At the PBEsol level, Si₃Sb₄ in P6₃/m (-1.5% strain applied along the [1-100] axis) shows an energy relative to the unstrained cell of 0.845 meV/atom and a uniaxial stress, positive in tension of -0.559 GPa.

At the RPBE level, ordered Mg₀.₅Cd₀.₂₅Zn₀.₂₅O in P4mm shows a mean electron effective mass of 0.23 m_e.